DFT results

Formula; Symmetry; Theory; Remark; Highest phonon wavenumber at q = 0 (without LO–TO splitting) [cm⁻¹]
Ga6P4SbAs; C222; PBEsol; without LO-TO splitting; 357